Formula & Case & Theory & Ba-137 NQCC [MHz] & Asymmetry of the EFG tensor & Voronoi atomic spin population ρ [electrons] & Spin-up minus spin-down p occupation in the atom's PAW sphere [electrons] \\
\hline
monoclinic hafnium(IV) oxide & N$_{O}$–Ba$_{Hf}$ center, charge +2, spin 1/2, on the O site with 3 Hf at a mean 2.08 Å, about C1 symmetry, nucleus: Ba with 9 O at 2.32 to 3.16 Å and 1 N at 2.85 Å, part of the defect, 2.85 Å from the atom with the most spin & HSE06 & 169 & 0.73 & 0.002 & 0.001 \\